The (02$\bar{2}$7) surface plane of intermetallic Ti$_{3}$Al$_{25}$ in R$\bar{3}$m was studied in DFT-r2SCAN, where its work function Φ equals 4.20 eV. Within DFT-PBEsol, the (20$\bar{2}$1) surface plane of intermetallic V$_{3}$IrAl$_{2}$ in P6/mmm is found to have a work function Φ of 4.63 eV. Within DFT-r2SCAN, the (310) surface of W2FeB2 in Immm is found to have a work function Φ of 4.77 eV. Within DFT-r2SCAN, the (001) surface plane of Sc$_{4}$ZrN$_{4}$ (scandium zirconium nitride) in C2/m is found to have a work function Φ of 3.41 eV.